Computed values

Formula	Case	Method	Remark	Excess stress per surface in the direction of the 5.22 Å cell edge (positive values tensile) [N/m]	Surface excess stress per side of the slab, at right angles to the 5.22 Å cell axis (negative if compressive) [N/m]	Absolute in-plane excess shear stress per surface parallel to the 5.22 Å cell edge [N/m]
Pca2_1 HfO<sub>2</sub> (011) slab in vacuum (8 cation layers)	polar axis ∥ c, 1×2 cell (74 Å²), OH⁻ adsorption on the (+) face and H⁺ adsorption on the (−) face, 3 each per cell	r2SCAN+rVV10	not checked against measurements; includes the effect of the field from its faces' net charge; it may have no barrier to the lower form; only metastable	-1.36	2.30	0.43